Relaxed structures from a DFT study of N(CH3)2 adsorbed on Al/Cu-terminated θ-CuAl2(101)

They can include metastable forms and reference structures, such as a clean host or a free molecule. Learned potentials proposed many of the starting structures, and made any amorphous part.

A slab (Al48C2Cu24H6N), relaxed in rev-vdW-DF2 with the first 30 atoms held:
81
Lattice="12.0884 0 0 -3.0221 11.6434 0 0 0 22.5" pbc="T T F"
Al 3.979 2.763 6
Al 10.023 2.763 6
Al 0.957 6.644 6
Al 7.001 6.644 6
Al -2.065 10.525 6
Al 3.979 10.525 6
Cu 0 1.254 6.348
Cu 6.044 1.254 6.348
Cu 3.022 5.135 6.348
Cu 9.066 5.135 6.348
Cu 0 9.016 6.348
Cu 6.044 9.016 6.348
Al 0.957 3.626 6.696
Al 7.001 3.626 6.696
Al 3.979 7.507 6.696
Al 10.023 7.507 6.696
Al 0.957 11.388 6.696
Al 7.001 11.388 6.696
Al 2.065 1.235 7.896
Al 8.11 1.235 7.896
Al -0.957 5.116 7.896
Al 5.088 5.116 7.896
Al 2.065 8.997 7.896
Al 8.11 8.997 7.896
Cu 3.022 3.607 8.244
Cu 9.066 3.607 8.244
Cu 0 7.488 8.244
Cu 6.044 7.488 8.244
Cu 3.022 11.369 8.244
Cu 9.066 11.369 8.244
Al 5.07 2.081 8.591
Al 11.124 2.097 8.59
Al 2.048 5.954 8.592
Al 8.109 5.97 8.592
Al -1.003 9.835 8.579
Al 5.085 9.842 8.611
Al 0.959 11.32 9.743
Al 7.007 11.376 9.72
Al 0.978 3.561 9.764
Al 7.014 3.569 9.753
Al 3.992 7.436 9.76
Al 10.029 7.453 9.816
Cu 3.007 2.034 10.142
Cu 9.052 2.05 10.136
Cu -0.014 5.91 10.143
Cu 6.03 5.921 10.147
Cu 3.008 9.802 10.141
Cu 9.022 9.816 10.195
Al 0.941 0.489 10.524
Al 7 0.513 10.489
Al 10.063 4.349 10.487
Al 3.981 4.365 10.502
Al 1.007 8.213 10.496
Al 7.031 8.24 10.489
Al -0.932 9.757 11.506
Al 8.094 5.843 11.599
Al 5.039 1.998 11.656
Al 11.055 1.962 11.706
Al 2.009 5.855 11.657
Al 5.024 9.77 11.651
Cu 3.06 0.417 12.025
Cu 9.034 0.456 12.021
Cu 0.033 4.266 12.036
Cu 6.066 4.308 12.03
Cu 3.053 8.178 12.035
Cu 9.161 8.156 12.126
Al 1.658 2.478 12.347
Al 7.705 2.535 12.348
Al 4.646 6.351 12.341
Al 1.683 10.276 12.34
Al 7.631 10.343 12.275
Al -1.341 6.314 12.371
N 8.364 9.307 13.691
H 6.686 8.022 13.909
H -2.062 10.617 13.95
C 7.443 8.525 14.531
C 9.362 9.972 14.548
H 8 7.751 15.089
H -2.102 9.226 15.068
H 6.918 9.171 15.259
H 8.866 10.604 15.309

A slab (Al48C2Cu24H6N), relaxed in rev-vdW-DF2 with the first 30 atoms held:
81
Lattice="12.0884 0 0 -3.0221 11.6434 0 0 0 22.5" pbc="T T F"
Al 3.979 2.763 6
Al 10.023 2.763 6
Al 0.957 6.644 6
Al 7.001 6.644 6
Al -2.065 10.525 6
Al 3.979 10.525 6
Cu 0 1.254 6.348
Cu 6.044 1.254 6.348
Cu 3.022 5.135 6.348
Cu 9.066 5.135 6.348
Cu 0 9.016 6.348
Cu 6.044 9.016 6.348
Al 0.957 3.626 6.696
Al 7.001 3.626 6.696
Al 3.979 7.507 6.696
Al 10.023 7.507 6.696
Al 0.957 11.388 6.696
Al 7.001 11.388 6.696
Al 2.065 1.235 7.896
Al 8.11 1.235 7.896
Al -0.957 5.116 7.896
Al 5.088 5.116 7.896
Al 2.065 8.997 7.896
Al 8.11 8.997 7.896
Cu 3.022 3.607 8.244
Cu 9.066 3.607 8.244
Cu 0 7.488 8.244
Cu 6.044 7.488 8.244
Cu 3.022 11.369 8.244
Cu 9.066 11.369 8.244
Al 5.056 2.071 8.613
Al 11.098 2.088 8.595
Al 2.057 5.97 8.581
Al 8.093 5.96 8.597
Al 5.049 9.836 8.577
Al -0.971 9.858 8.59
Al 0.961 3.571 9.748
Al 6.977 3.571 9.735
Al 10.021 7.471 9.72
Al 7.011 11.322 9.664
Al 3.987 7.451 9.752
Al 0.948 11.339 9.769
Cu 0.002 5.935 10.117
Cu 6.036 5.93 10.138
Cu 2.986 9.809 10.14
Cu 9.053 9.825 10.15
Cu 2.972 2.053 10.177
Cu 9.067 2.076 10.236
Al 6.968 0.537 10.53
Al 4.017 4.38 10.514
Al 10.079 4.397 10.488
Al 0.958 8.274 10.497
Al 7.024 8.258 10.483
Al 0.822 0.565 10.551
Al 2.057 5.89 11.64
Al 5.026 9.675 11.622
Al -1.005 9.777 11.642
Al 5.085 2.047 11.699
Al 8.072 5.938 11.672
Cu 9.079 0.266 11.848
Cu 2.999 0.45 12.043
Cu 0.055 4.376 12.01
Cu 3.018 8.199 12.037
Cu 9.09 8.195 12.023
Cu 6.075 4.344 12.051
Al 10.83 2.161 12.21
Al 8.211 3.236 12.318
Al 4.718 6.452 12.344
Al -1.176 6.614 12.271
Al 1.667 10.326 12.34
Al 7.749 10.275 12.338
Al 1.566 2.516 12.368
N 9.496 2.695 13.729
H 8.483 0.808 13.904
H 10.421 4.571 14.115
C 8.933 1.591 14.546
C 9.945 3.748 14.666
H 9.72 1.111 15.151
H 8.144 1.97 15.218
H 9.092 4.151 15.24
H 10.684 3.337 15.376
